Calculated properties

compound  symmetry  system  method  remark  activation energy of diffusion at a fixed vacancy concentration [eV]
RhAl  Pm3̄m, No. 221  vacancy-mediated vanadium diffusion, on the Al sublattice, in a pair with one Al vacancy  optB86b-vdW on r2SCAN geometries  the same calculation in r2SCAN missed its lab check  2.68